Computed values

Compound  Space group  System  Method  Electron effective mass [m_e]
NaLiBi2O6  R3  -  PBEsol  0.53
BaPbZr2O6  Pmm2  -1.5% uniaxial strain along [001]  r2SCAN  0.69